Calculated properties

formula  system  theory  remark  segregation energy from its most stable site in bulk W (negative if bound) (most stable site) [eV]
Cl at the Σ9 (221)[1-10] symmetric tilt boundary in body-centred cubic W  1.11 at/nm² of solute  RPBE  the same calculation in r2SCAN missed its lab check  -3.08